## aqueous cleavage of the Si-O bond of SiF2-O in the ring SiF2O(SiH2O)4 (a cluster model of SiO2) by water (helped by H3PO4), 3 further explicit waters, etchant at 1 mol/L, associative path
PBE0-D3(BJ)/SMD//B3LYP-D4 results
remark: this method missed its lab check; the change with temperature is unreliable
log10 of the Eyring rate constant per bond (s⁻¹) at 80 °C and 1 M etchant: 2.4
log10 of the Eyring rate constant per bond (s⁻¹) at 160 °C and 1 M etchant: 2.1

## the aqueous oxidation of the Si-H bond of SiH-H on an edge of a ten-atom cage cut from silicon and capped with H, as on a (100) face (a cluster model of silicon) by HO2⁻, 3 further explicit waters, etchant at 1 mol/L, multistep oxidation
ωB97M-V/C-PCM//B3LYP-D4 results
remark: this method missed its lab check; the change with temperature is unreliable; probably too high, as this functional overestimates saddles with a long O-O bond
log10 of the Eyring rate constant per bond (s⁻¹) at 80 °C and 1 M etchant: 0.8

## SiF₂-Si + F⁻ reaction in water (Si–Si cleavage, (100)-like edge of the H-capped Si10 cage), 3 further explicit waters, etchant at 1 mol/L, associative path
r2SCAN-D4/SMD//B3LYP-D4 results
remark: this method missed its lab check; the change with temperature is unreliable
log10 of the Eyring rate constant per bond (s⁻¹) at 80 °C and 1 M etchant: 5.4

## the aqueous cleavage of the Si-O bond of Si(OH)2F-OSiH3 (a cluster model of SiO2) by H3PO4 with H3O⁺, 3 further explicit waters, etchant at 1 mol/L, its parts already together, associative path
ωB97M-V/C-PCM//B3LYP-D4 results
remark: this method missed its lab check; the change with temperature is unreliable
decadic logarithm of the Eyring–Polanyi rate per bond in s⁻¹ at 80 °C with the pre-formed etchant complex at 1 mol dm⁻³: 1.1
decadic logarithm of the Eyring–Polanyi rate per bond in s⁻¹ at 160 °C with the pre-formed etchant complex at 1 mol dm⁻³: 1.3

## aqueous-phase Si–N bond breaking by H₂SO₄ in silicon nitride modeled by the SiF₃-N(SiH₃)₂ cluster, 3 further explicit waters, etchant at 1 mol/L, its parts already together, associative path
LC-ωPBE-D3(BJ)/SMD//B3LYP-D4 results
remark: this method missed its lab check; the change with temperature is unreliable; ωB97M-V's Si-N barriers are far below those from measured etch rates
decadic logarithm of the Eyring–Polanyi rate per bond in s⁻¹ at 80 °C with the pre-formed etchant complex at 1 mol dm⁻³: 3.7
decadic logarithm of the Eyring–Polanyi rate per bond in s⁻¹ at 160 °C with the pre-formed etchant complex at 1 mol dm⁻³: 3.8

## cleavage of the Si–Ge bond by HF in water for the SiH(GeH₃)(SiH₃)-GeH₃ cluster model of SiGe, 3 further explicit waters, etchant at 1 mol/L, associative path
PBE0-D3(BJ)/SMD//B3LYP-D4 results
remark: this method missed its lab check; the change with temperature is unreliable; ωB97M-V's barriers for Ge and SiGe are far above those from measured etch rates
log10 of the Eyring rate constant per bond (s⁻¹) at 80 °C and 1 M etchant: -5.1

## acidic Ga–As hydrolysis (cluster: Ga(OH)₂(H₂O)-AsH₂, model for: GaAs, etchant: aq. H₃O⁺), 4 further explicit waters, etchant at 1 mol/L, hydrolysis
ωB97M-V/C-PCM//B3LYP-D4 results
remark: this method missed its lab check; the change with temperature is unreliable; the metal has fewer neighbors than in many solids, so may react far more easily than its film; the metal may hold too few waters; ωB97M-V's barriers on metals are below measured ones
log10 of the Eyring rate constant per bond (s⁻¹) at 80 °C and 1 M etchant: -1.0
log10 of the Eyring rate constant per bond (s⁻¹) at 160 °C and 1 M etchant: 1.5

## cleavage of the Ga–N bond by HCl in water for the Ga(OH)₂(H₂O)-NH₂ cluster model of GaN, 3 further explicit waters, etchant at 1 mol/L, its parts already together, a path on which the metal first binds the new group
r2SCAN-D4/SMD//B3LYP-D4 results
remark: this method missed its lab check; the change with temperature is unreliable; the metal has fewer neighbors than in many solids, so may react far more easily than its film; the metal may hold too few waters; ωB97M-V's barriers on metals are below measured ones
decadic logarithm of the Eyring–Polanyi rate per bond in s⁻¹ at 80 °C with the pre-formed etchant complex at 1 mol dm⁻³: 7.3

## the aqueous cleavage of the Ge-Ge bond of GeH2(GeH3)-GeH3 (a cluster model of germanium) by HCl, 3 further explicit waters, etchant at 1 mol/L, its parts already together, direct path with no adduct
LC-ωPBE-D3(BJ)/SMD//B3LYP-D4 results
remark: this method missed its lab check; the change with temperature is unreliable; ωB97M-V's barriers for Ge and SiGe are far above those from measured etch rates
decadic logarithm of the Eyring–Polanyi rate per bond in s⁻¹ at 80 °C with the pre-formed etchant complex at 1 mol dm⁻³: -10.6

## breaking of the Hf-O bond in a cluster model of HfO₂, Hf(OH)₃-OHf(OH)₃, on reaction with Cl⁻ in the aqueous phase, 3 further explicit waters, etchant at 1 mol/L, a path on which the metal first binds the new group
r2SCAN-D4/SMD//B3LYP-D4 results
remark: this method missed its lab check; the change with temperature is unreliable; the metal has fewer neighbors than in many solids, so may react far more easily than its film; the metal may hold too few waters; ωB97M-V's barriers on metals are below measured ones; forms with a further bridge, which can be much lower, were left out
log10 of the Eyring rate constant per bond (s⁻¹) at 80 °C and 1 M etchant: 4.2

## aqueous cleavage of the Si-C bond of Si(OH)3-CH2Cl (a cluster model of a low-k film, as made or after a plasma) by F⁻, 3 further explicit waters, etchant at 1 mol/L, associative path
ωB97M-V/C-PCM//B3LYP-D4 results
remark: this method missed its lab check; the change with temperature is unreliable
log10 of the Eyring rate constant per bond (s⁻¹) at 80 °C and 1 M etchant: -5.5

## aqueous cleavage of the Si-O bond of Si(OH)2-O in the ring Si(OH)2O(SiH2O) (a cluster model of strained SiO2) by F⁻, 3 further explicit waters, etchant at 1 mol/L, associative path
DLPNO-CCSD(T)/CBS//B3LYP-D4 plus ωB97M-V/SMD solvation results
remark: this method missed its lab check; the change with temperature is unreliable
log10 of the Eyring rate constant per bond (s⁻¹) at 80 °C and 1 M etchant: 7.0